In experiments on MgSiO3 (enstatite, Pbca), the band gap is 8.8 eV (300 K, normal-incidence specular reflectance). GW (G0W0 from r2SCAN) predicts that akimotoite (magnesium metasilicate) (space group R-3) has a theoretical energy band gap of 9.7 eV. r2SCAN+rVV10 predicts that the (10-17) surface of BiOCl (space group R-3m) has a surface energy of 0.2 J/m2. r2SCAN+rVV10 gives BaGeTeO$_6$ (space group P-6c2) an atomic volume of 14 Å³ per atom. r2SCAN gives Hf$_3$Fe$_2$Ni$_2$Si$_4$ (space group Imm2) a density ρ of 9.40 g/cm³, a cohesive energy E$_c$ of 5.84 eV atom⁻¹ and a D(E$_F$) of 0.353 per eV per atom.